Computed values

- bare Cu(111), C atom (bonded to 3 H and N; one of 2 alike) of intact adsorbed HNMe2, coverage 1.14 per nm²: r²SCAN on r²SCAN+rVV10 geometries Bader atomic charge q(C) in the electronic ground state 0.32 e, q_Bader(C) with the core hole (hole charge included) -0.80 e, Bader electrons gained by the adsorbate upon core-hole creation (overestimates the charge transfer) 0.36
- alpha-cristobalite SiO2 (101) surface carrying 4.9 × 10¹⁴ single silanols/cm², band of the O-H stretch of OH bonded to Hf (the 3rd highest in wavenumber of 3 such; one mode per cell) at the reacting site before the step Hf-O-H* + SiCl4 → Hf-O-SiCl3* + HCl (earlier: HfCl4 binds at O-H and loses Cl as HCl, then H2O replaces the grafted group's Cl with OH, releasing HCl (three times)), in-plane cell area of 1.6 nm²: r²SCAN+rVV10 (remark: such values missed their lab check in r2SCAN+rVV10) harmonic vibrational frequency 3807 cm^-1, fundamental frequency in the Morse oscillator model 3623 cm^-1, vibrational wavenumber in the harmonic approximation with hydrogen exchanged for deuterium 2771 cm^-1
- reaction of HF2⁻(aq) with the low-k SiOCH model cluster Si(CH3)2(OH)-OSi(OH)3 that cleaves the Si–O bond, 3 additional explicit water molecules, 1 M etchant, direct pathway without adduct formation: LC-ωPBE-D3(BJ)/SMD//B3LYP-D4 (remark: this method missed its lab check) Gibbs energy change ΔG for forming the prereaction complex from the separated reactants at 25 °C 5.5 kJ/mol, ΔG‡ relative to separated reactants (Si-F forming, Si-O breaking, H transfer, 25 °C) 89.0 kJ/mol, product-complex free energy at 25 °C, referenced to the free reactants 16.0 kJ/mol
- gas-phase dissociative electron attachment e⁻ + Ge(CH2tBu)Cl3 → GeCl3 + CH2tBu⁻: r²SCAN-D4//ωB97X-D3(BJ) (remark: not checked against measurements) thermodynamic threshold (T = 0 K) 3.00 eV
- Os2Al3 (I4/mmm, no. 139), osmium vacancy: RPBE + dilute-defect thermodynamics (remark: not checked against measurements) effective defect formation energy in the stoichiometric compound at low temperature 1.64 eV
- r-TiO2 (rutile phase), (111) film strained to take up 50% of its lattice mismatch with WO2, single-domain C2/c phase, ideal rutile frame with a ≤ b, at 0 K and constant strain: r²SCAN+rVV10 with PBEsol's Born charges and ε∞ (remark: this method missed its lab check; undoped rutile TiO2 comes out much too soft) static relative permittivity ε_r (lowest principal value) 99.5, middle principal value of the diagonalised static permittivity tensor 115, max. principal static k-value 236
- N vacancy near the interface, SiO2 on Si3N4, 4.6 Å from interface 1 in a-Si3N4, coordinated by 3 Si: HSE06 (remark: one site in one model; this method missed its lab check) E_t − E_v (0/-1), a-Si3N4 3.05 eV, trap depth below the conduction band of amorphous Si3N4, 0/-1 transition 1.40 eV, E_t − E_v (0/-1), a-SiO2 5.46 eV, trap depth below the conduction band of amorphous SiO2, 0/-1 transition 2.01 eV
- noncentrosymmetric orthorhombic Pca2₁ polymorph of HfO2, (011)-oriented film under -1% epitaxial (biaxial) strain, coherent switching in which polar and spacer layers interchange: HSE06 on r²SCAN+rVV10 geometries (remark: not checked against measurements) polarization switching barrier 75.0 meV per formula unit
- PtAl (P213), free-standing 1.46 nm thick (100) film, 12 atomic layers, both faces Al/Pt-terminated and cut 0.92 Å above the next Al/Pt layer, 300 K, current along the more conductive in-plane <100> axis: PBEsol + non-self-consistent spin-orbit coupling on rescaled r²SCAN geometries (remark: not checked against measurements) ballistic Landauer conductance per width 4.82 G₀/nm, ballistic conductance per unit area 0.256 ×10¹⁵ S/m², ballistic G/A as a fraction of the bulk value 1.29, relative conductivity σ/σ_bulk (constant-τ approximation, same τ for both) 1.19
- cubic BAs (F-43m), Sb on As's site, neutral: r2SCAN isotropic on-site force constant of Sb 20.9 eV/Å²
- (01-12) InF3, ligand transfer F* + SiHCl(CH3)2 → Cl* + SiHF(CH3)2, which hands Cl to a top In atom (originally bonded to 6 F), surface area of 1.17 nm² per cell: r²SCAN+rVV10 Cl-In separation at the saddle point (bond formed in the reaction) 2.53 angstrom, Si-F separation at the saddle point (bond formed in the reaction) 2.13 angstrom, silicon-chlorine distance in the transition-state geometry, for the bond that breaks 2.24 angstrom, fluorine-indium distance in the transition-state geometry, for the bond that breaks 3.29 angstrom, lower bound on ν‡, the imaginary frequency at the saddle point 52 cm^-1
- the aqueous cleavage of the Si-F bond of Si(SiH3)3-F (a cluster model of silicon after a halogen's etch) by NH3, 3 further explicit waters, etchant at 1 mol/L, associative path: DLPNO-CCSD(T)/CBS//B3LYP-D4 plus ωB97M-V/SMD solvation (remark: this method missed its lab check) overall free-energy barrier ΔG‡ (25 °C, largest climb from the reactants or any earlier minimum) 88.7 kJ/mol, per-bond log10 TST rate (rate in s⁻¹) for 1 M etchant at T = 25 °C -2.7
- gaseous Si(iBu)Cl2, name: dichloro(isobutyl)silicon: ωB97M-V//ωB97X-D3(BJ) Si 3p contribution to the orbital occupied by the extra electron at the optimized anion geometry 40 %, Si 3s contribution to the orbital occupied by the extra electron at the optimized anion geometry 25 %, Cl 3p contribution to the orbital occupied by the extra electron at the optimized anion geometry 17 %, C 2p contribution to the orbital occupied by the extra electron at the optimized anion geometry 10 %, r.m.s. radius of the attached electron's orbital in the geometry-optimised anion 2.0 angstrom
- reaction MoI4(g) → Mo(s) + 4 I(g): ωB97M-V with measured sublimation enthalpies (remark: this method missed its lab check) ΔH_rxn(298 K) 3.81 eV
- Pd adatom on free-standing penta-PdSe2 monolayer: rev-vdW-DF2 charge state with the lowest formation energy at midgap E_F 0.00 e
- Si(100)-(2×1):H,OH with one of each on every dimer and all OH along the same edge of the row, C atom (in a molecule with no bond to the surface; bonded to 2 O and C) of intact adsorbed acetic acid, areal coverage of 0.85 per square nanometer: PBEsol ΔSCF on r²SCAN+rVV10 geometries (remark: not checked against measurements; at best metastable, as a reacted form is lower; less sure, as electrons probably drifted into a level that the hole pulls down; a charge-transfer final state, so the main line may lie higher) C 1s binding energy shift relative to C bonded to 2 O and C in gas-phase AcOH -2.34 eV
- MoC (P-6m2, no. 187), vacancy-assisted copper migration, replacing molybdenum, with a molybdenum-site vacancy as its partner: RPBE on r²SCAN geometries (remark: the same calculation in r2SCAN missed its lab check) diffusion activation energy at constant vacancy concentration 2.18 eV
- AlH(N(CH3)2)2 adsorbed on Al-terminated θ-CuAl2(001): rev-vdW-DF2 (remark: this method missed its lab check) ΔE_ads (negative for stable adsorption) -2.67 eV, formation energy referenced to solid Al and gas-phase CH4, NH3 and H2 0.99 eV
- neutral As atom interacting with a second neutral As atom in vacuum, state: lowest found, energy reference: free atoms: scalar-relativistic LDA (remark: not checked against measurements) energy relative to the separated atoms at R = 1.2 Å 43.79 eV, energy relative to the separated atoms at R = 1.3 Å 26.24 eV, energy relative to the separated atoms at R = 1.4 Å 14.54 eV, energy relative to the separated atoms at R = 1.5 Å 6.748 eV, energy relative to the separated atoms at R = 1.6 Å 1.644 eV, energy relative to the separated atoms at R = 1.8 Å -3.583 eV
- H_Se point defect in suspended monolayer 1T-SnSe2: r²SCAN+rVV10 (remark: a shallow level, mostly set by the cell's size; depends on the cell's size; such values missed their lab check) ε(0/+) − E_v 0.79 eV, E_c − ε(0/+) 0.32 eV, (+1/0) charge transition level relative to the vacuum level -5.55 eV
- reaction RuO(dmbd)* → Ru(dmbd)* + O* on Ru(10-15), dmbd: 2,3-dimethylbutadiene: RPBE//rev-vdW-DF2 (remark: the barrier may be too low, as DFT didn't follow the whole path) forward activation barrier from the adsorbed reactant 0.35 eV
- the third transition state in the aqueous cleavage of the Si-O bond of SiF3-OGe(OH)3 (a cluster model of SiGe's oxide) by HF with H3O⁺, 3 further explicit waters, etchant at 1 mol/L, its parts already together, associative path; at this point: H transfer: B3LYP-D4/C-PCM internuclear distance of the scissile Si–O bond to the leaving group 1.810 angstrom, imaginary frequency (absolute value) 496 cm^-1
- glassy HfSiO4, reaction Si-O + H2O → Si-OH + H-O of one molecule with one Si-O bond, at one typical 1.61 Å bond of the attacked SiO4 unit, leaving O shared by 1 Si and 2 Hf, its other bonds at 96° and 159° to this one: r²SCAN+rVV10 (remark: barely checked against measurements; a learned potential made the glass; other bonds change too; probably about 0.2 eV too low, to judge by coupled cluster on molecules; the search is unsure in glasses with a metal; includes the molecule's move from another atom, where it may react more easily; the attacked bond doesn't fully break) E_act with respect to the molecule's most favorable state next to the bond 1.10 eV
- Cl on Sb's site in free-standing monolayer antimonene (buckled honeycomb): dielectric-dependent range-separated hybrid r²SCAN (remark: the same atoms are lower as another defect; such values missed their lab check) ε(-/0) − E_v 1.87 eV, E_c − ε(-/0) 0.66 eV, (0/-1) charge transition level relative to the vacuum level -3.76 eV
- NiSi (Pnma), free-standing 0.84 nm thick (001) film, 12 atomic layers, both faces Si-terminated and cut 0.59 Å above the next Ni layer, with 5.9 H atoms/nm² adsorbed in an ordered layer on the top face, 300 K, current along [100]: r2SCAN (remark: not checked against measurements) ballistic Landauer conductance per width 3.83 G₀/nm, ballistic conductance per unit area 0.355 ×10¹⁵ S/m², ballistic G/A as a fraction of the bulk value 0.548, relative conductivity σ/σ_bulk (constant-τ approximation, same τ for both) 0.231
- clean InAs (110), reaction Ga (adatom) + In (top layer) → Ga (top layer) + In (adatom) (an adatom's exchange into the top layer), A = 1.57 nm² per surface cell: rev-vdW-DF2//r²SCAN+rVV10 (remark: not checked against measurements) E_a 0.86 eV, backward reaction barrier 1.18 eV
- the reaction CH2C* → CH2* + C* on Al-terminated Al3Ta(110): rev-vdW-DF2 C···C distance in the TS, breaking bond 2.50 angstrom, abs(ν_imag) at the TS, rigid slab 18 cm^-1, ZPE(TS) − ZPE(reactant state) -0.11 eV
- beta-Si3N4, interstitial iron, defects with charge +1 and 3 unpaired electrons, no phonon scattering by free carriers, mean over crystal directions: PBEsol (partly with r²SCAN force constants) + T-matrix and Boltzmann transport (remark: the same calculation in r2SCAN missed its lab check on dopants that give free carriers; the defect's scattering is probably a little low; leaves out scattering by the defect's spin or reorientation; this method makes the pure crystal's conductivity far too high; a defect's relative effect may be much too large) defect concentration for a 10% reduction in lattice thermal conductivity at 300 K 1.4e+19 cm^-3, defect concentration for a 50% reduction in lattice thermal conductivity at 300 K 3.3e+20 cm^-3
- conversion of aqueous [Zn(H2O)6]²⁺ to [Zn(C2H3O2)(H2O)5]⁺ by uptake of C2H3O2⁻ and loss of H2O, ligand, in any protonation state: acetate: ωB97M-V/C-PCM//B3LYP-D4 with no outer waters (remark: the same calculation in ωB97M-V/SMD missed its lab check) log K for binding at 25 °C 11.8
- gas-phase reaction BMe2(NHEt) → BMe2 + NHEt: CCSD(T)//PBE0-D3(BJ) (remark: not checked against measurements) ΔH_diss(298 K) of the bond 546.1 kJ/mol
- a rearranged form of amorphous Al2O3 with OH, after adsorbing 0.9 HCl per nm², 1.11 nm² cell: r²SCAN+rVV10 (remark: a rebuilt layer, which a real surface needn't reach; one patch of a glass that a learned potential made) mean Bader charge per added chlorine atom bonded to 1 Al -0.85 e, d(Cl-Al), mean for added Cl bonded to 1 Al 2.177 angstrom
- ZnSe (F-43m), slip by 1/2[1-10] on (111), in the shuffle set, under 3% tensile strain along the plane's normal, counting the work against that constant stress: r2SCAN (remark: not checked against measurements) unstable stacking-fault energy, also relaxed sideways 775 mJ/m², u_max/u_slip on the γ-line, relaxed both normal to the plane and sideways 0.5